First-principles data

Ta₃ZrN₆ in P2₁/m was studied in r2SCAN meta-GGA, where its wavelength (dip in reflectance) equals 700 nm and its reflectance (dip in reflectance) equals 27 %.
Within r2SCAN+rVV10, vacancy-ordered double perovskite TiK₂Cl₆ in Fm3̄m is found to have an electron density of states mass of 10 m_e, an effective density of conduction states at 300 K of 8.2e+20 per cm³, a distance to the next conduction band of 0.00 eV, a hole mass of 1.8 m_e, a hole density of states mass of 7.0 m_e and an effective density of valence states at 300 K of 4.7e+20 per cm³.
Within r2SCAN+rVV10, SnMgSb in P2₁/m is found to have a wavelength (dip in reflectance) of 650 nm and a reflectance (dip in reflectance) of 47 %.
Within r2SCAN meta-GGA, MoCrNiIr in Pmmm is found to have a nearest neighbours (Mo–Cr) of 2.62 Å and a nearest neighbours (Ni–Ir) of 2.62 Å.